{"formula": "TiMo", "sg": "Pm-3m", "xc": "r2SCAN meta-GGA", "average DOS within approximately ±0.2 eV of the Fermi level [states/eV per atom]": 1.570, "Fermi-surface average of vF [10⁵ m/s]": 4.637}